Computed values

Compound  Space group  System  Functional  Remark  Result
Zn3Ga2Se6  R3  substitutional sulfur impurity at the selenium site (site 1 of 4), substituted fraction x = 1/18  DFT-r2SCAN  -  substitution energy -0.27 eV
SrCaO2  P4/mmm  (110) surface, 12.4 Å film  DFT (LDA)  doubtful: it includes the strain energy of another functional's geometry  surface energy 0.83 J/m2